DFT results

| Formula | Space group | Case | Method | Calculated E_gap [eV] | measured |
|---|---|---|---|---|---|
| B5N3As2 | Imm2 | - | GFN1-xTB (tight binding) | 1.36 | - |
| CsK2BiO4 | I-42m | at 5 GPa | DFT-HSE06 | 3.51 | - |
| Sr-Mg-Bi compound SrMg2Bi2 | P-3m1 | - | DFT-HSE06 | 1.10 | - |
| tellurium | P3_121 | strained +4.5% in shear between [0001] and [1-100] | optB88-vdW | 0.00 | unstrained Te (P3121): band gap 0.34 eV (300 K) |
| OsHCl6 | C2/m | at 2 GPa | r²SCAN0 | 2.75 | - |
| Pd-Au compound Pd3Au | I4/mmm | - | LAK | 0.00 | - |
| Cs3OI | Pm-3m | - | WC | 0.46 | - |
| rubidium magnesium silver telluride (RbMgAgTe2) | I-4m2 | - | DD-r²SCANH | 2.98 | - |
| GaClBrI | P2_1/m | - | rVV10 | 2.28 | - |
| Sr-Mg-Ag compound SrMgAg | P4/nmm | - | DFT-HSE06 | 0.00 | - |
| molybdenum platinum boride (Mo2PtB2) | Immm | lattice fixed to that of Mo2CoB2 | DFT-HSE06 | 0.00 | - |
| W-Pt compound WPt | Amm2 | - | DFT-PBEsol | 0.00 | - |
| Zn-Ag compound Zn5Ag | P4/mmm | lattice fixed to that of Au5Ag | HSE12s | 0.00 | - |
| KSeS7 | Cm | - | vdW-DF3-opt2 | 0.00 | - |
| TaGeSb | P4/nmm | - | TM | 0.00 | - |
| CuPN2 | I-42d | -2.4% biaxial strain in the (110) plane, other dimensions held | CAM-B3LYP | 6.49 | - |
| Hf-Cu compound Hf3Cu | P4/mmm | lattice fixed to that of Hf3Pd | LAK | 0.00 | - |
| Pt-Ag-Au compound Pt2AgAu | P2/m | - | DFT-PBEsol | 0.00 | - |
| MnCo5Sb | P4/mmm | - | DFT-HSE06 | 0.00 | - |
| Mg-Lu-Ag compound Mg2LuAg | F-43m | lattice fixed to that of Mg2LaAg | HSEsol | 0.00 | - |
| ordered In0.25Al0.75Sb | P-43m | - | DD-PBE0 | 1.17 | - |
| Ru-Pt-Ni compound Ru2PtNi | Cmmm | +0.8% (100) biaxial strain | HSE03 | 0.00 | - |
| ordered Sn0.25Ge0.75 | R-3m | - | HSE12 | 0.00 | - |
| Mn-Fe-Ni-Ga compound MnFeNiGa | F-43m | - | PBEsol+DMFT | 0.00 | - |